Computed values

Within r2SCAN+U+rVV10, Mn2SrCsCl8 [P-3, trigonal] is found to have a strontium 4d density of states at the Fermi energy per eV per strontium atom of 0.057, a manganese 3d density of states at the Fermi energy per eV per manganese atom of 1.30 and a chlorine 3p density of states at the Fermi energy per eV per chlorine atom of 0.65.
Within r2SCAN, Ga2Mg6La [P4/mmm, tetragonal] is found to have a lanthanum 5d density of states at the Fermi energy per eV per lanthanum atom of 0.90, a lanthanum 4f density of states at the Fermi energy per eV per lanthanum atom of 0.079, a gallium 4s density of states at the Fermi energy per eV per gallium atom of 0.050 and a gallium 4p density of states at the Fermi energy per eV per gallium atom of 0.34.
Within r2SCAN, La8Sn5Sb [I-4] is found to have a lanthanum 5d density of states at the Fermi energy per eV per lanthanum atom of 1.29, a lanthanum 4f density of states at the Fermi energy per eV per lanthanum atom of 0.080, a tin 5s density of states at the Fermi energy per eV per tin atom of 0.010, a tin 5p density of states at the Fermi energy per eV per tin atom of 0.11, an antimony 5s density of states at the Fermi energy per eV per antimony atom of 0.010 and an antimony 5p density of states at the Fermi energy per eV per antimony atom of 0.065.
In2Mg6Sr [P4/mmm, tetragonal] was studied in r2SCAN, where its strontium 4d density of states at the Fermi energy per eV per strontium atom equals 0.40, its indium 5s density of states at the Fermi energy per eV per indium atom equals 0.069 and its indium 5p density of states at the Fermi energy per eV per indium atom equals 0.60.
Within r2SCAN, Pd5BaGe3 [Cmcm, orthorhombic] is found to have a barium 5d density of states at the Fermi energy per eV per barium atom of 0.37, a palladium 4d density of states at the Fermi energy per eV per palladium atom of 0.25, a germanium 4s density of states at the Fermi energy per eV per germanium atom of 0.060 and a germanium 4p density of states at the Fermi energy per eV per germanium atom of 0.48.
Al16Fe3Zr4 [P4/mmm, tetragonal] was studied in r2SCAN, where its zirconium 4d density of states at the Fermi energy per eV per zirconium atom equals 0.55, its iron 3d density of states at the Fermi energy per eV per iron atom equals 1.00 and its aluminum 3p density of states at the Fermi energy per eV per aluminum atom equals 0.14.
Pd5Ni2La5 [C2/m, monoclinic] was studied in r2SCAN, where its lanthanum 5d density of states at the Fermi energy per eV per lanthanum atom equals 0.84, its lanthanum 4f density of states at the Fermi energy per eV per lanthanum atom equals 0.075, its nickel 3d density of states at the Fermi energy per eV per nickel atom equals 0.52 and its palladium 4d density of states at the Fermi energy per eV per palladium atom equals 0.15.
Within r2SCAN, In6Ni [P4/mmm, tetragonal] is found to have a nickel 3d density of states at the Fermi energy per eV per nickel atom of 0.57, an indium 5s density of states at the Fermi energy per eV per indium atom of 0.12 and an indium 5p density of states at the Fermi energy per eV per indium atom of 0.33.
YAu2Al2 [P4/nmm] was studied in r2SCAN, where its yttrium 4d density of states at the Fermi energy per eV per yttrium atom equals 0.82, its gold 5d density of states at the Fermi energy per eV per gold atom equals 0.089 and its aluminum 3p density of states at the Fermi energy per eV per aluminum atom equals 0.36.
GaRh2CaSi [I4mm, tetragonal] was studied in r2SCAN, where its calcium 3d density of states at the Fermi energy per eV per calcium atom equals 0.34, its rhodium 4d density of states at the Fermi energy per eV per rhodium atom equals 0.31, its gallium 4s density of states at the Fermi energy per eV per gallium atom equals 0.066, its gallium 4p density of states at the Fermi energy per eV per gallium atom equals 0.31 and its silicon 3p density of states at the Fermi energy per eV per silicon atom equals 0.31.
Within r2SCAN, Ga2NiY [Cmcm, orthorhombic] is found to have an yttrium 4d density of states at the Fermi energy per eV per yttrium atom of 0.53, a nickel 3d density of states at the Fermi energy per eV per nickel atom of 0.29, a gallium 4s density of states at the Fermi energy per eV per gallium atom of 0.019 and a gallium 4p density of states at the Fermi energy per eV per gallium atom of 0.23.
Sn7Ru2La3 [Cmmm, orthorhombic] was studied in r2SCAN, where its lanthanum 5d density of states at the Fermi energy per eV per lanthanum atom equals 0.57, its lanthanum 4f density of states at the Fermi energy per eV per lanthanum atom equals 0.12, its ruthenium 4d density of states at the Fermi energy per eV per ruthenium atom equals 0.84, its tin 5s density of states at the Fermi energy per eV per tin atom equals 0.058 and its tin 5p density of states at the Fermi energy per eV per tin atom equals 0.32.
Within r2SCAN, Ga2Au3Ca3 [Cmcm, orthorhombic] is found to have a calcium 3d density of states at the Fermi energy per eV per calcium atom of 0.46, a gold 5d density of states at the Fermi energy per eV per gold atom of 0.080, a gallium 4s density of states at the Fermi energy per eV per gallium atom of 0.035 and a gallium 4p density of states at the Fermi energy per eV per gallium atom of 0.71.
Within r2SCAN, V6CrPt [Amm2] is found to have a vanadium 3d density of states at the Fermi energy per eV per vanadium atom of 0.64, a chromium 3d density of states at the Fermi energy per eV per chromium atom of 0.68 and a platinum 5d density of states at the Fermi energy per eV per platinum atom of 0.27.
SrMg2In3 [Cmcm] was studied in r2SCAN, where its strontium 4d density of states at the Fermi energy per eV per strontium atom equals 0.41, its indium 5s density of states at the Fermi energy per eV per indium atom equals 0.049 and its indium 5p density of states at the Fermi energy per eV per indium atom equals 0.40.
Sn2Au3Sb2 [C2/m, monoclinic] was studied in r2SCAN+rVV10, where its gold 5d density of states at the Fermi energy per eV per gold atom equals 0.097, its tin 5s density of states at the Fermi energy per eV per tin atom equals 0.072, its tin 5p density of states at the Fermi energy per eV per tin atom equals 0.45, its antimony 5s density of states at the Fermi energy per eV per antimony atom equals 0.058 and its antimony 5p density of states at the Fermi energy per eV per antimony atom equals 0.46.
Os6La4O19 [I23, cubic] was studied in r2SCAN, where its lanthanum 5d density of states at the Fermi energy per eV per lanthanum atom equals 0.005, its lanthanum 4f density of states at the Fermi energy per eV per lanthanum atom equals 0.002, its osmium 5d density of states at the Fermi energy per eV per osmium atom equals 0.097 and its oxygen 2p density of states at the Fermi energy per eV per oxygen atom equals 0.012.
Within r2SCAN, CdRh2Sr2 [Immm, orthorhombic] is found to have a strontium 4d density of states at the Fermi energy per eV per strontium atom of 0.26, a rhodium 4d density of states at the Fermi energy per eV per rhodium atom of 0.85 and a cadmium 4d density of states at the Fermi energy per eV per cadmium atom of 0.025.
Within r2SCAN, Fe3Mn [I4/mmm, tetragonal] is found to have a manganese 3d density of states at the Fermi energy per eV per manganese atom of 0.23 and an iron 3d density of states at the Fermi energy per eV per iron atom of 0.37.
Within r2SCAN, PtCaP [I4_1md, tetragonal] is found to have a calcium 3d density of states at the Fermi energy per eV per calcium atom of 0.16, a platinum 5d density of states at the Fermi energy per eV per platinum atom of 0.27 and a phosphorus 3p density of states at the Fermi energy per eV per phosphorus atom of 0.38.
Within r2SCAN, USc2NbC4 [P2/m] is found to have a uranium 6d density of states at the Fermi energy per eV per uranium atom of 0.15, a uranium 5f density of states at the Fermi energy per eV per uranium atom of 1.83, a scandium 3d density of states at the Fermi energy per eV per scandium atom of 0.35, a niobium 4d density of states at the Fermi energy per eV per niobium atom of 0.48 and a carbon 2p density of states at the Fermi energy per eV per carbon atom of 0.12.
Within r2SCAN, Au2YLa2 [P4/mbm, tetragonal] is found to have a lanthanum 5d density of states at the Fermi energy per eV per lanthanum atom of 1.23, a lanthanum 4f density of states at the Fermi energy per eV per lanthanum atom of 0.15, an yttrium 4d density of states at the Fermi energy per eV per yttrium atom of 1.19 and a gold 5d density of states at the Fermi energy per eV per gold atom of 0.059.
Rh3RuZr4 [P4/mmm, tetragonal] was studied in r2SCAN, where its zirconium 4d density of states at the Fermi energy per eV per zirconium atom equals 0.76, its ruthenium 4d density of states at the Fermi energy per eV per ruthenium atom equals 0.47 and its rhodium 4d density of states at the Fermi energy per eV per rhodium atom equals 0.74.
IrAg2F8 [C2/m, monoclinic] was studied in r2SCAN+rVV10, where its silver 4d density of states at the Fermi energy per eV per silver atom equals 0.42, its iridium 5d density of states at the Fermi energy per eV per iridium atom equals 2.32 and its fluorine 2p density of states at the Fermi energy per eV per fluorine atom equals 0.20.
Within r2SCAN, Pt2ZrSc [Amm2, orthorhombic] is found to have a scandium 3d density of states at the Fermi energy per eV per scandium atom of 0.67, a zirconium 4d density of states at the Fermi energy per eV per zirconium atom of 0.81 and a platinum 5d density of states at the Fermi energy per eV per platinum atom of 0.12.
Within r2SCAN, Al4Cu3Ni [P4/mmm, tetragonal] is found to have a nickel 3d density of states at the Fermi energy per eV per nickel atom of 0.26, a copper 3d density of states at the Fermi energy per eV per copper atom of 0.046 and an aluminum 3p density of states at the Fermi energy per eV per aluminum atom of 0.16.
NbZrGe [Pnma, orthorhombic] was studied in r2SCAN, where its zirconium 4d density of states at the Fermi energy per eV per zirconium atom equals 0.61, its niobium 4d density of states at the Fermi energy per eV per niobium atom equals 0.70, its germanium 4s density of states at the Fermi energy per eV per germanium atom equals 0.009 and its germanium 4p density of states at the Fermi energy per eV per germanium atom equals 0.13.
Within r2SCAN, Zn2PtMn [I4/mmm, tetragonal] is found to have a manganese 3d density of states at the Fermi energy per eV per manganese atom of 0.25, a platinum 5d density of states at the Fermi energy per eV per platinum atom of 0.12 and a zinc 3d density of states at the Fermi energy per eV per zinc atom of 0.006.
Mg9LaCa2 [R-3m, rhombohedral] was studied in r2SCAN, where its calcium 3d density of states at the Fermi energy per eV per calcium atom equals 0.88, its lanthanum 5d density of states at the Fermi energy per eV per lanthanum atom equals 1.47 and its lanthanum 4f density of states at the Fermi energy per eV per lanthanum atom equals 0.13.
Within r2SCAN, Co3Hf2Sc [P4/mmm, tetragonal] is found to have a scandium 3d density of states at the Fermi energy per eV per scandium atom of 0.30, a hafnium 5d density of states at the Fermi energy per eV per hafnium atom of 0.38 and a cobalt 3d density of states at the Fermi energy per eV per cobalt atom of 0.15.
VBe12 (vanadium beryllide) [I4/mmm, tetragonal] was studied in r2SCAN, where its vanadium 3d density of states at the Fermi energy per eV per vanadium atom equals 0.69.
Within r2SCAN, Rh7Sc [Fm-3m, cubic] is found to have a scandium 3d density of states at the Fermi energy per eV per scandium atom of 0.15 and a rhodium 4d density of states at the Fermi energy per eV per rhodium atom of 0.89.